{"compound": "single-layer α-In2Se3-structured AlInS3 with atomic planes S/Al/S/In/S from the bottom up", "system": "relaxed starting from the polar arrangement, bottom metal 4-fold, top metal 6-fold coordinated", "method": "HSE06 on r2SCAN+rVV10 geometries", "remark": "not checked against measurements; another form is lower than the polar one", "out-of-plane 2D polarisation (positive upwards) [pC/m]": -17.81, "electrostatic potential jump across the slab, top minus bottom vacuum [V]": -2.012}
{"compound": "an α-In2Se3-type monolayer of AlInSSe2 (Se-Al-S-In-Se from the bottom)", "system": "relaxed from a polar start, fourfold metal below and sixfold above", "method": "HSE06 on r2SCAN+rVV10 geometries", "remark": "not checked against measurements", "out-of-plane 2D polarisation (positive upwards) [pC/m]": -14.45, "electrostatic potential jump across the slab, top minus bottom vacuum [V]": -1.633}